## amorphous MoO3 with 4.1 OH per nm² (a model of molybdenum's native oxide) versus amorphous SiO2 with 4.1 OH per nm², initial uptake of (cyclopentadienyl)tris(dimethylamido)hafnium with no inhibitor, precursor at 10 Pa
transition-state theory on rev-vdW-DF2//r2SCAN+rVV10 (no better than guessing on published processes) results
remark: this method missed its lab check on sticking probabilities; first steps on ideal surfaces, not a film's selectivity; one patch of a glass that a learned potential made; the slab has a lower form; this approach missed its lab check on selectivity; uptake on oxidised Mo may be too high
log₁₀ of the uptake-rate ratio of oxidized Mo to SiO$_2$ at 150 °C: 0.0
log₁₀ of the uptake-rate ratio of oxidized Mo to SiO$_2$ at 250 °C: 0.0
log₁₀ of the uptake-rate ratio of oxidized Mo to SiO$_2$ at 350 °C: 0.0

## bare Cu(111), full inhibitor layer of benzaldehyde (bound by benzaldehyde → C7H5O* + ½ H2), 1.48 nm² cell, 4.7 molecules per nm²
RPBE//r2SCAN+rVV10 results
remark: r2SCAN+rVV10 missed its lab check on layers' densities and losses; the full layer is unfavourable at 200 °C and 100 Pa; this layer may not form
mean reaction energy, ΔE$_{rxn}$, per molecule: 1.44 eV
reaction energy for returning the most weakly bound molecule to the layer: 2.56 eV

## polar o-phase (Pca21) HfO$_2$ (101) film with 6 layers of metal ions and vacuum on both sides, polar axis c, with 1 × (OH⁻ added on the positive face and H⁺ added on the negative face) per 36 Å² cell
r2SCAN+rVV10 results
remark: not checked against measurements
average Bader charge on the cations of cation plane 1, counting from the surface with positive polarization charge: 2.60 e
average Bader charge on the cations of cation plane 2, counting from the surface with positive polarization charge: 2.65 e
average Bader charge on the cations of cation plane 3, counting from the surface with positive polarization charge: 2.67 e
average Bader charge on the cations of cation plane 4, counting from the surface with positive polarization charge: 2.66 e
average Bader charge on the cations of cation plane 5, counting from the surface with positive polarization charge: 2.66 e
average Bader charge on the cations of cation plane 6, counting from the surface with positive polarization charge: 2.60 e

## reaction SnF(OH)⁺(g) → SnF(g) + OH⁺(g)
ωB97M-V//ωB97X-D3(BJ) results
remark: not checked against measurements
0 K dissociation energy: 6.85 eV

## loss of one H atom from adsorbed CH$_3$CH$_2$CH$_2$ to the surface, forming CH$_3$CH$_2$CH* and H*, on Al-terminated Al$_3$Ta(110)
harmonic transition-state theory on rev-vdW-DF2 results
remark: this method missed its lab check on barriers
log10 of the forward rate constant in s⁻¹ at 200 °C: -2.3
log10 of the forward rate constant in s⁻¹ at 300 °C: 0.3
log10 of the forward rate constant in s⁻¹ at 400 °C: 2.2
log10 of the reverse reaction rate per site in s⁻¹ at unit coverages and 300 °C: 4.7

## an isolated pair of neutral Ar and Ru atoms, lowest electronic state found, relative to the separate atoms
scalar-relativistic Hartree-Fock results
remark: not checked against measurements
interaction potential at an internuclear distance of 1.2 Å: 53.05 eV
interaction potential at an internuclear distance of 1.3 Å: 36.67 eV
interaction potential at an internuclear distance of 1.4 Å: 25.78 eV
interaction potential at an internuclear distance of 1.5 Å: 18.23 eV
interaction potential at an internuclear distance of 1.6 Å: 12.89 eV
interaction potential at an internuclear distance of 1.8 Å: 6.702 eV

## melt-quenched amorphous InGaZnO$_4$ (quench rate 270 K/ps), O atom (bonded to 1 In and 2 Ga; 3.73 Å from the defect) at an O vacancy (charge +2; the missing O was bonded to 1 In and 2 Zn; nearest metals Zn at 1.9 Å, Zn at 2.3 Å, In at 2.4 Å, Zn at 3.3 Å and In at 3.3 Å)
r2SCAN results
remark: not checked against measurements; a learned potential made the glass; without the cell's charged background, about 0.2 eV higher per unit of positive charge; with the core hole its sign may differ
initial-state O 1s core-level shift (CLS) from the mean O binding energy in the defect-free film: -0.16 eV
O 1s binding energy shift in the initial-state approximation, relative to the same atom without the defect: 0.00 eV

## amorphous oxide of In and Zn in the atomic ratio 1:2, O atom (bonded to 1 In and 3 Zn; 2.33 Å from the defect) at an O vacancy (charge +2; the missing O was bonded to 1 In and 3 Zn; nearest metals Zn at 2.0 Å, Zn at 2.2 Å, In at 2.4 Å, Zn at 2.7 Å and Zn at 3.3 Å)
r2SCAN results
remark: not checked against measurements; a learned potential made the glass; includes a lasting rearrangement of the glass; without the cell's charged background, about 0.2 eV higher per unit of positive charge; with the core hole its sign may differ
initial-state O 1s core-level shift (CLS) from the mean O binding energy in the defect-free film: 0.42 eV
O 1s binding energy shift in the initial-state approximation, relative to the same atom without the defect: 0.35 eV

## amorphous Al$_2$O$_3$ with 7.2 OH/nm², reaction O-H* + Ru(cymene)(chd) → O-Ru(chd)(cymene·H)* (Ru(cymene)(chd) = (1,3-cyclohexadiene)(p-cymene)ruthenium), 1.11 nm² cell
r2SCAN+rVV10 results
remark: not checked against measurements; one patch of a glass that a learned potential made; the slab has a lower form
reaction energy from the separated reactants to the adsorbed products: -0.08 eV

## decomposition of chemisorbed or physisorbed CH$_3$CC to surface-bound CH$_2$CC and H on Al/Rh-terminated RhAl(110)
RPBE//rev-vdW-DF2 results
forward barrier E$_a$,fwd, referenced to the adsorbed reactant: 1.29 eV

## the reaction NiO(dmap)* → NiO* + dmap* on Ni(111), dmap: 1-dimethylamino-2-propoxide
rev-vdW-DF2 results
remark: this method puts whole depositions too far uphill
energy of reaction with all species adsorbed separately: 0.64 eV

## monoclinic (P21/c) Hf0.5Zr0.5O2 with Al on 12.5% of the cation sites, Ti on 6.25% of the cation sites and compensating vacancies on 3.12% of the O sites, stress-free, one quasi-random Hf13Zr13Al4Ti2O62 cell
PBEsol results
mean static dielectric constant at fixed strain: 19.2
lowest principal clamped static permittivity ε^S: 16.7
intermediate principal static dielectric constant (strain-clamped): 19.7
maximum principal static dielectric constant, strain-clamped: 21.3

## the gas-phase dissociative ionization e⁻ + Ni(CO)2(SMe2) → Ni(CO)(SMe2) + CO⁺ + 2 e⁻
PBE0-D3(BJ)//ωB97X-D3(BJ) results
remark: not checked against measurements
0 K thermochemical threshold energy: 15.51 eV

## CH$_3$N(CH$_3$)CH$_2$C(CH$_3$)O adsorbed on the Si-terminated NiSi$_2$(111) surface
r2SCAN+rVV10//rev-vdW-DF2 results
remark: the same calculation in rev-vdW-DF2 missed its lab check on binding energies
adsorption Gibbs free energy ΔG$_{ads}$(T, p) at T = 200 °C and p = 10 Pa, harmonic approximation: -0.43 eV
adsorption Gibbs free energy ΔG$_{ads}$(T, p) at T = 300 °C and p = 10 Pa, harmonic approximation: -0.10 eV
adsorption Gibbs free energy ΔG$_{ads}$(T, p) at T = 400 °C and p = 10 Pa, harmonic approximation: 0.23 eV

## bare Ir(111), O atom (bonded to H and C) of intact adsorbed EtCOOH, coverage 0.98 per nm²
r2SCAN+rVV10 results
O–H bond length: 1.00 Å
O–C bond length: 1.30 Å
vertical position with respect to the top non-H surface atom prior to adsorption: 3.0 Å

## rupture of the Si–Br bond of the post-halogen-etch silicon model cluster Si(SiH$_3$)$_3$–Br by HF(aq), no further explicit waters, etchant at 1 mol/L, direct path with no adduct
PBE0-D3(BJ)/SMD//B3LYP-D4 results
remark: this method missed its lab check
Gibbs free energy of activation ΔG‡ at 25 °C for the greatest climb from the reactants or any previously reached minimum: 153.2 kJ mol⁻¹
common logarithm of the transition-state theory (TST) rate per bond per second in 1 molar etchant at 25 °C: -14.1